InCuSTe(010) surface [Cc], 4.1 Å film; r2SCAN meta-GGA; surface energy: 0.33 J/m²